Task: estimate the LDA result for barium lanthanum iron oxide (BaLaFe2O6) [Fm-3m] (spins ferromagnetic).
Answer: DOS within ~0.2 eV of EF 0.353 states/eV per atom, spin polarisation in the vicinity of the Fermi level -49.40 % and maximum spin magnetic moment on a single atom 2.587 μ_B

Task: estimate the PBE+U result for lanthanum silver hafnium oxide (La2Ag2Hf3O10) [I4/mmm].
Answer: conduction-band effective mass 0.60 m_e

Q: What does MACE-MPA-0 (machine-learned potential) give for Cd6S2Se3Te [P31m]?
A: The incompressibility is 42 GPa.

Q: What does r2SCAN give for Hf2V2Si3Ge [Pm] (+2.4% biaxial strain in the (001) plane, other dimensions held)?
A: The DOS within ~0.2 eV of EF is 0.547 states/eV per atom and the average in-plane normal stress (+ tensile, − compressive) is 8.142 GPa.

Task: estimate the rev-vdW-DF2 result for Ge4S2SeTe [Pm] (-1% uniaxial strain along [100]).
Answer: E(ε) − E(0) 0.217 meV/atom and uniaxial stress (tension positive) -0.224 GPa

Task: estimate the BLYP result for manganese cobalt nickel boride (MnCo2NiB2) [Cm] (remark: doubtful: it includes the strain energy of another functional's geometry).
Answer: formation energy -0.14 eV/atom

Task: estimate the r2SCAN result for AlGa3N3As [Cm].
Answer: volume 13.5 A^3/atom

Task: estimate the GLLB-SC result for CdZnTe2 [P3m1] (+1% biaxial strain in the (0001) plane).
Answer: conduction-band effective mass 0.09 m_e

Q: What does PBE give for AlInSiGeO7 [P1]?
A: The formation energy is -2.20 eV/atom.

Q: What does PBEsol give for CrTaS4 [Cmmm] (+0.75% uniaxial strain along [010])?
A: The cell length a is 8.002 Å, the lattice constant b is 8.219 Å, the unit-cell edge length c is 3.378 Å, the theoretical density is 5.400 g/cm^3, the ⟨dNN⟩ is 2.345 Å and the shortest bond length from Cr to its first coordination sphere is 2.292 Å.

Q: What does PBEsol give for barium aluminum zirconium oxide (BaAl2ZrO6) [R32] (at 4.5 GPa)?
A: The ΔV/V is -2.427 %.

Q: What does MACE-MPA-0+D3(BJ) (machine-learned potential) give for 2H-WSe2 [P6_3/mmc] (-1.6% uniaxial strain along [1-100])?
A: The lowest ω_opt(Γ) (< 0 if imaginary) is 23.18 cm-1.